Computed values

Formula; Space group; Functional; Mean Bader basin volume V_Bader of Zr [Å^3]; Mean Bader basin volume V_Bader of In [Å^3]; Mean Bader basin volume V_Bader of C [Å^3]
Zr3InC; No. 63; DFT-r2SCAN; 16.7; 30.3; 15.5